r2SCAN+rVV10 predicts that the (001) face of MoO2 (molybdenum oxide) (space group Fd-3m, cubic) (film thickness 8.1 Å) has a VBM depth below vacuum of 4.41 eV.
DFT-PBE gives the (110) face of TaWMo intermetallic (space group Fmm2, orthorhombic) (film thickness 6.6 Å) a surface formation energy of 3.27 J/m².
DFT-PBEsol gives a slab cut parallel to the (0001) plane of Cu (~14 Å thick, outermost Cu replaced by Co) an average nearest-neighbor distance of 2.504 Å, a distance between the outermost atomic planes of 12.29 Å and a minimum distance d_min from a substitution site to any atom in the rest of the slab of 2.492 Å.
DFT (r2SCAN) gives a (001)-oriented Nb surface (film thickness 16.5 Å) a near-Fermi-level density of states (DOS, window half-width ≈ 0.2 eV) of 1.286 states/eV per atom.
DFT-PBE gives the (100) face of LaPdGa3 intermetallic (space group I-4m2, tetragonal) (film thickness 8.5 Å) (remark: doubtful: it includes the strain energy of another functional's geometry) a surface formation energy of 1.07 J/m².
DFT-PBE gives Sb4SeS2Te3 (space group Cm) an atomic volume of 31.0 Å^3/atom.
DFT (LDA) gives a (100) film of SiO2 (about 8 Å thick) an electron affinity (EA) of 1.93 eV.
PBE+D3(BJ) gives a two-dimensional (2D) nanosheet of ordered Hf0.75Zr0.25SSe (space group Pm, monoclinic) (2-layer slab) an electron band mass of 0.36 mₑ.
WC predicts that the (100) face of ZrCuInBi intermetallic (space group P4/nmm, tetragonal) (film thickness 6.3 Å) (remark: doubtful: it includes the strain energy of another functional's geometry) has a surface formation energy of 1.13 J/m².
MACE-MPA-0 (machine-learned potential) gives a neutral vacancy on the Zn sublattice (site 4 of 4) in ordered Hg0.2Zn0.8Te (space group Cm, monoclinic) (supercell size: 30 atoms, reference: pure elements) a ΔEf of 1.85 eV.
hybrid DFT (HSE06) predicts that a sheet of MoSSe (space group P-3m1) (2 layers) has an electron affinity (EA) of 4.43 eV.
DFT-PBE predicts that the (110) face of HgLi3 intermetallic (space group Fm-3m, cubic) (film thickness 9.2 Å) has a surface formation energy of 0.58 J/m².